isolated Pt adatom at the A-type step (square microfacet) of Ti(0001) | PBEsol | first-neighbour Ti distance at the step foot 2.49 angstrom | magnitude of the Hirshfeld-partitioned spin moment at the step foot 0.00 μB